{"formula": "GaAl3AsP2Sb", "sg": "Cm", "xc": "PET-OMat-S (machine-learned potential)", "longitudinal acoustic velocity (polycrystalline average) [km s⁻¹]": 5.683, "transverse sound velocity vt of the polycrystalline aggregate [km s⁻¹]": 3.243, "elastic-constant Debye temperature TD [K]": 373.6}
{"formula": "triclinic Ga6N2Sb3As", "sg": "P1, #1", "xc": "PBEsol", "longitudinal acoustic velocity (polycrystalline average) [km s⁻¹]": 4.567, "transverse sound velocity vt of the polycrystalline aggregate [km s⁻¹]": 2.553, "elastic-constant Debye temperature TD [K]": 308.4}
{"formula": "FeNbF6", "sg": "Fm-3m", "xc": "PET-OMat-S (machine-learned potential)", "longitudinal acoustic velocity (polycrystalline average) [km s⁻¹]": 5.670, "transverse sound velocity vt of the polycrystalline aggregate [km s⁻¹]": 2.678, "elastic-constant Debye temperature TD [K]": 348.3}
{"formula": "cubic Hf2MoPt", "sg": "Fm-3m, #225", "xc": "PET-OMAD-S (machine-learned potential)", "longitudinal acoustic velocity (polycrystalline average) [km s⁻¹]": 4.277, "transverse sound velocity vt of the polycrystalline aggregate [km s⁻¹]": 2.250, "elastic-constant Debye temperature TD [K]": 288.5}
{"formula": "cubic Ba2LaFeO6", "sg": "Fm-3m, #225", "xc": "SevenNet-0 (machine-learned potential)", "remark": "not the ground state", "longitudinal acoustic velocity (polycrystalline average) [km s⁻¹]": 4.351, "transverse sound velocity vt of the polycrystalline aggregate [km s⁻¹]": 1.433, "elastic-constant Debye temperature TD [K]": 195.1}
{"formula": "cubic MgSc2Au", "sg": "Fm-3m, #225", "xc": "PET-OMAD-S (machine-learned potential)", "longitudinal acoustic velocity (polycrystalline average) [km s⁻¹]": 4.416, "transverse sound velocity vt of the polycrystalline aggregate [km s⁻¹]": 2.342, "elastic-constant Debye temperature TD [K]": 288.0}
{"formula": "cubic V2MoRu", "sg": "Fm-3m, #225", "xc": "PET-OMAD-S (machine-learned potential)", "longitudinal acoustic velocity (polycrystalline average) [km s⁻¹]": 6.490, "transverse sound velocity vt of the polycrystalline aggregate [km s⁻¹]": 3.473, "elastic-constant Debye temperature TD [K]": 485.1}
{"formula": "YSc3Ge4", "sg": "Cm", "xc": "PBEsol", "longitudinal acoustic velocity (polycrystalline average) [km s⁻¹]": 5.668, "transverse sound velocity vt of the polycrystalline aggregate [km s⁻¹]": 3.338, "elastic-constant Debye temperature TD [K]": 409.1}
{"formula": "triclinic InGaAl2AsPSb2", "sg": "P1, #1", "xc": "MACE-MPA-0 (machine-learned potential)", "longitudinal acoustic velocity (polycrystalline average) [km s⁻¹]": 4.549, "transverse sound velocity vt of the polycrystalline aggregate [km s⁻¹]": 2.447, "elastic-constant Debye temperature TD [K]": 270.7}
{"formula": "orthorhombic Na4Be4AsP3", "sg": "Imm2, #44", "xc": "PBEsol", "longitudinal acoustic velocity (polycrystalline average) [km s⁻¹]": 6.620, "transverse sound velocity vt of the polycrystalline aggregate [km s⁻¹]": 4.068, "elastic-constant Debye temperature TD [K]": 517.0}
{"formula": "orthorhombic Sr2AgAuAsPO8", "sg": "Amm2, #38", "xc": "PBEsol", "longitudinal acoustic velocity (polycrystalline average) [km s⁻¹]": 4.707, "transverse sound velocity vt of the polycrystalline aggregate [km s⁻¹]": 2.147, "elastic-constant Debye temperature TD [K]": 295.7}
{"formula": "MgPd2Al", "sg": "Fm-3m", "xc": "PET-OMAD-S (machine-learned potential)", "longitudinal acoustic velocity (polycrystalline average) [km s⁻¹]": 4.851, "transverse sound velocity vt of the polycrystalline aggregate [km s⁻¹]": 2.215, "elastic-constant Debye temperature TD [K]": 303.7}
{"formula": "Ta2Nb2Pt", "sg": "Cm", "xc": "HSE06", "longitudinal acoustic velocity (polycrystalline average) [km s⁻¹]": 4.697, "transverse sound velocity vt of the polycrystalline aggregate [km s⁻¹]": 2.317, "elastic-constant Debye temperature TD [K]": 300.2}
{"formula": "cubic InCu4Sn", "sg": "F-43m, #216", "xc": "PET-MAD-S 1.6 (machine-learned potential)", "longitudinal acoustic velocity (polycrystalline average) [km s⁻¹]": 3.897, "transverse sound velocity vt of the polycrystalline aggregate [km s⁻¹]": 1.838, "elastic-constant Debye temperature TD [K]": 250.0}
{"formula": "cubic TaMn4Rh", "sg": "F-43m, #216", "xc": "PBEsol", "longitudinal acoustic velocity (polycrystalline average) [km s⁻¹]": 6.275, "transverse sound velocity vt of the polycrystalline aggregate [km s⁻¹]": 3.263, "elastic-constant Debye temperature TD [K]": 474.5}
{"formula": "orthorhombic Mn2WSi", "sg": "Ama2, #40", "xc": "PBEsol", "longitudinal acoustic velocity (polycrystalline average) [km s⁻¹]": 6.321, "transverse sound velocity vt of the polycrystalline aggregate [km s⁻¹]": 3.309, "elastic-constant Debye temperature TD [K]": 480.7}
{"formula": "La5Al", "sg": "Cmmm", "xc": "PBEsol", "longitudinal acoustic velocity (polycrystalline average) [km s⁻¹]": 2.859, "transverse sound velocity vt of the polycrystalline aggregate [km s⁻¹]": 1.685, "elastic-constant Debye temperature TD [K]": 178.2}
{"formula": "orthorhombic Ca3Mg3Ge2O2", "sg": "Fmm2, #42", "xc": "PBEsol", "longitudinal acoustic velocity (polycrystalline average) [km s⁻¹]": 6.137, "transverse sound velocity vt of the polycrystalline aggregate [km s⁻¹]": 3.728, "elastic-constant Debye temperature TD [K]": 470.2}
{"formula": "W3Cr", "sg": "Fm-3m", "xc": "SevenNet-l3i5 (machine-learned potential)", "longitudinal acoustic velocity (polycrystalline average) [km s⁻¹]": 4.874, "transverse sound velocity vt of the polycrystalline aggregate [km s⁻¹]": 1.938, "elastic-constant Debye temperature TD [K]": 265.0}
{"formula": "cubic Lu2Zr2Se7", "sg": "Fd-3m, #227", "xc": "PBEsol", "longitudinal acoustic velocity (polycrystalline average) [km s⁻¹]": 3.789, "transverse sound velocity vt of the polycrystalline aggregate [km s⁻¹]": 1.581, "elastic-constant Debye temperature TD [K]": 180.3}
{"formula": "monoclinic InAl7N5As2P", "sg": "Pm, #6", "xc": "MACE-MPA-0 (machine-learned potential)", "longitudinal acoustic velocity (polycrystalline average) [km s⁻¹]": 6.931, "transverse sound velocity vt of the polycrystalline aggregate [km s⁻¹]": 3.448, "elastic-constant Debye temperature TD [K]": 467.5}
{"formula": "cubic LiMgHgAs", "sg": "F-43m, #216", "xc": "PBEsol", "longitudinal acoustic velocity (polycrystalline average) [km s⁻¹]": 3.586, "transverse sound velocity vt of the polycrystalline aggregate [km s⁻¹]": 1.936, "elastic-constant Debye temperature TD [K]": 242.4}
{"formula": "FeNi7", "sg": "Fm-3m", "xc": "MACE-MPA-0 (machine-learned potential)", "longitudinal acoustic velocity (polycrystalline average) [km s⁻¹]": 6.179, "transverse sound velocity vt of the polycrystalline aggregate [km s⁻¹]": 3.313, "elastic-constant Debye temperature TD [K]": 494.9}
{"formula": "cubic Ba2TlVO6", "sg": "Fm-3m, #225", "xc": "SevenNet-l3i5 (machine-learned potential)", "longitudinal acoustic velocity (polycrystalline average) [km s⁻¹]": 5.076, "transverse sound velocity vt of the polycrystalline aggregate [km s⁻¹]": 2.654, "elastic-constant Debye temperature TD [K]": 361.4}